Computed values

formula; system; method; remark; effective correlation energy U for charge state +1 [eV]
glassy Al₂MgO₄; substitutional Ti impurity at the Mg site (Ti_Mg), ⟨…⟩ over sites; DFT-HSE06; "this method failed its lab check; a learned potential made the glass"; 1.73